When AuAlGeSe4 (I-4, tetragonal) (on the lattice of AuAlSiSe4) is calculated with HSE06 hybrid DFT, the mean nearest-neighbor separation is 2.408 angstrom and the avg. NN distance at the Ge site (4 neighbors) is 2.371 angstrom. When Ba3MoO6 (C2/m, monoclinic) is calculated with DFT (PBEsol), the me* is 0.80 m₀.